compound & system & theory & remark & result \\
\hline
amorphous SiO2 with 4.1 OH per nm² & etch step (*O)SiF3 + NH3(g) → *OH + SiF3(NH2)(g) (NH3 breaking the last Si-O back bond; once the site has reacted with 2 HF), at the Si that starts bonded to F at 1.56, F at 1.57, F at 1.57 and O at 1.60 Å, whose 1.60 Å bond breaks, 1.45 nm² cell & r2SCAN+rVV10 & one patch of a glass that a learned potential made; one site of one small amorphous model; the surface is metastable, as it has a lower form; charges from the smooth valence density & QTAIM charge of the reacting Si atom in the transition state 3.25 e; QTAIM charge of the reacting O atom in the transition state -1.53 e; QTAIM charge of the reacting N atom in the transition state -1.68 e; QTAIM charge of the reacting H atom in the transition state 0.57 e \\
β-Si3N4(0001) with 6.0 NH2 and 6.0 NH per nm² & etch step (*N)2(*NH)SiH + H2O(g) → (*N)2SiH(OH)···*NH2 (H2O adding across the Si-N back bond (to *NH)), 1.50 nm² cell & r2SCAN+rVV10 & charges from the smooth valence density & QTAIM charge of the reacting Si atom in the transition state 3.01 e; QTAIM charge of the reacting N atom in the transition state -1.91 e; QTAIM charge of the reacting O atom in the transition state -1.39 e; QTAIM charge of the reacting H atom in the transition state 0.57 e \\
model native oxide of W: a-WO₃, 4.1 OH nm⁻² & reaction O-[C4H13NSi]* + MoO2Cl2 → O-MoOCl2(O[C4H13NSi])* at a full inhibitor layer of bis(dimethylamino)dimethylsilane (bound by SiMe2(NMe2)2 + 2 H* → SiC4H13N* + C2H7N; 2.0 per nm²), less one molecule per cell,, 1.46 nm² supercell & r2SCAN+rVV10 & one patch of a glass that a learned potential made & q_Bader of the reacting Si atom at the transition state 3.05 e; q_Bader of the reacting Mo atom at the transition state 2.64 e \\
a-Al₂O₃ (7.2 OH/nm²) & reaction O-[C4H12NSi]* + MoO2Br2 → O-MoOBr2(O[C4H12NSi])* at a full inhibitor layer of bis(dimethylamino)dimethylsilane (bound by SiMe2(NMe2)2 + H* → SiC4H12N* + C2H7N; 1.8 per nm²), less one molecule per cell,, 1.11 nm² supercell & r2SCAN+rVV10 & an unconfirmed saddle; one patch of a glass that a learned potential made; other bonds change too; the slab has a lower form & q_Bader of the reacting Si atom at the transition state 3.08 e; q_Bader of the reacting Mo atom at the transition state 2.48 e \\
a-Ta₂O₅ (4.7 OH/nm²) & reaction O-[C5H13O2Si]* + MoO2Cl2 → O-MoOCl2(O[C5H13O2Si])* at a full inhibitor layer of trimethoxy(propyl)silane (bound by Si(nPr)(OMe)3 + H* → SiC5H13O2* + CH4O; 1.6 per nm²), 1.27 nm² supercell & r2SCAN+rVV10 & one patch of a glass that a learned potential made; the slab has a lower form & q_Bader of the reacting Si atom at the transition state 3.20 e; q_Bader of the reacting Mo atom at the transition state 2.60 e \\